{"compound": "polar orthorhombic ZrO2 (space group Pca2_1) with 12.5% of the cations replaced by In and 12.5% by Ta", "system": "stress-free, one quasi-random Zr24In4Ta4O64 cell, lowest unconstrained path found for polarization reversal in 32 formula units", "method": "HSE06 on r2SCAN+rVV10 geometries", "calculated VBM–CBM gap (at the transition state) [eV]": 5.5}
{"compound": "Y,Gd-codoped polar orthorhombic (Pca2_1) HfO2 with Y on 3.12% and Gd on 3.12% of the cation sites and compensating vacancies on 1.56% of the O sites", "system": "stress-free, one quasi-random Hf30YGdO63 cell", "method": "DFT-HSE06", "remark": "not checked against measurements; 4f levels left out", "calculated VBM–CBM gap (counting any defect levels) [eV]": 5.0}
{"compound": "Ti-doped monoclinic HfO2 (P21/c) with 12.5% of cation sites substituted", "system": "clamped to the polar phase's (111) plane at +2% biaxial strain, in its own lowest orientation, one quasi-random Hf28Ti4O64 cell", "method": "HSE06 on r2SCAN+rVV10 geometries", "remark": "not checked against measurements", "calculated VBM–CBM gap (counting any defect levels) [eV]": 4.8}
{"compound": "5-layer stack of WSe2 in AbA BcB AbA BaB CbC stacking", "system": "sites lettered from the bottom, anions in capitals", "method": "r2SCAN+rVV10", "remark": "not checked against measurements", "calculated VBM–CBM gap [eV]": 1.2}
{"compound": "HfO2 (polar orthorhombic Pca2₁) doped with Al on 6.25% of the cation sublattice and charge-balanced by vacancies on 1.56% of O sites", "system": "(111) film at +1% biaxial strain, one quasi-random Hf30Al2O63 cell, uniform polarization reversal with the polar and spacer layers swapping roles", "method": "HSE06 on r2SCAN+rVV10 geometries", "calculated VBM–CBM gap (at the transition state) [eV]": 5.4}
{"compound": "monoclinic (P21/c) ZrO2 with Bi on 12.5% of the cation sites and compensating vacancies on 3.12% of the O sites", "system": "stress-free, one quasi-random Zr28Bi4O62 cell", "method": "DFT-HSE06", "remark": "not checked against measurements", "calculated VBM–CBM gap (counting any defect levels) [eV]": 3.7}
{"compound": "Y,Ta co-doped antipolar orthorhombic Pbca ZrO2 with 6.25% Y and 6.25% Ta on the cation sites", "system": "clamped to the polar phase's (001) plane at +2% biaxial strain, in its own lowest orientation, one quasi-random Zr28Y2Ta2O64 cell", "method": "HSE06 on r2SCAN+rVV10 geometries", "remark": "not checked against measurements", "calculated VBM–CBM gap (counting any defect levels) [eV]": 5.1}
{"compound": "HfO2 (polar orthorhombic Pca2₁) doped with Gd on 6.25% of the cation sublattice and charge-balanced by vacancies on 1.56% of O sites", "system": "(001) film at +1% biaxial strain, one quasi-random Hf30Gd2O63 cell", "method": "HSE06 on r2SCAN+rVV10 geometries", "remark": "not checked against measurements; 4f levels left out", "calculated VBM–CBM gap (counting any defect levels) [eV]": 4.9}
{"compound": "perovskite BaZrO3", "system": "(110) film at +2% biaxial strain, space group Ibam", "method": "DD-PBE0 on r2SCAN+rVV10 geometries", "remark": "not checked against measurements", "calculated VBM–CBM gap [eV]": 4.8}
{"compound": "tetragonal P42/nmc Hf0.5Zr0.5O2 with Mn substituting 3.12% of the cation sites and charge-compensating vacancies on 1.56% of the O sites", "system": "stress-free, one quasi-random Zr16Hf15MnO63 cell", "method": "DFT-HSE06", "remark": "not checked against measurements", "calculated VBM–CBM gap (counting any defect levels) [eV]": 4.4}
{"compound": "wurtzite GaN alloyed with Sc at 33.3% of the cation sites", "system": "(0001) film at +3% biaxial strain, one quasi-random Ga32Sc16N48 cell", "method": "DFT (LDA)", "remark": "the same calculation in HSE06 missed its lab check", "calculated VBM–CBM gap (counting any defect levels) [eV]": 2.2}
{"compound": "monoclinic (P21/c) HfO2 with Nb on 6.25% of cation sites and N on 3.12% of anion sites", "system": "stress-free, one quasi-random Hf30Nb2O62N2 cell", "method": "DFT-HSE06", "remark": "not checked against measurements", "calculated VBM–CBM gap (counting any defect levels) [eV]": 4.6}
{"compound": "tetragonal P42/nmc Hf0.5Zr0.5O2 with Al substituting 6.25% of the cation sites and charge-compensating vacancies on 1.56% of the O sites", "system": "clamped to the polar phase's (001) plane at -2% biaxial strain, in its own lowest orientation, one quasi-random Hf15Zr15Al2O63 cell", "method": "DFT-PBEsol", "remark": "not checked against measurements", "calculated VBM–CBM gap (counting any defect levels) [eV]": 4.1}
{"compound": "180° domain wall of (100) orientation in HfO2 in its polar orthorhombic Pca2_1 structure", "system": "with the tetragonal pattern reversed and the polar layers in register, at -1% biaxial strain across the polar axis", "method": "r2SCAN+rVV10", "remark": "not checked against measurements", "calculated VBM–CBM gap (of a single domain, on the supercell's k-mesh) [eV]": 5.0, "calculated VBM–CBM gap (with the walls, on the supercell's k-mesh) [eV]": 4.7, "VBM position relative to the single-domain VBM [eV]": 0.19, "conduction band minimum relative to that of a single domain [eV]": -0.06}
{"compound": "Y,Si-codoped polar orthorhombic (Pca2_1) HfO2 with Y on 6.25% and Si on 3.12% of the cation sites and compensating vacancies on 1.56% of the O sites", "system": "stress-free, one quasi-random Hf29Y2SiO63 cell", "method": "DFT-HSE06", "remark": "not checked against measurements", "calculated VBM–CBM gap (counting any defect levels) [eV]": 5.7}
{"compound": "Hf0.5Zr0.5O2 (polar orthorhombic Pca2₁) doped with Mg on 3.12% of the cation sublattice and charge-balanced by vacancies on 1.56% of O sites", "system": "clamped to the polar phase's (111) plane at +1% biaxial strain, in its own lowest orientation, one quasi-random Zr16Hf15MgO63 cell", "method": "HSE06 on r2SCAN+rVV10 geometries", "remark": "not checked against measurements", "calculated VBM–CBM gap (counting any defect levels) [eV]": 5.2}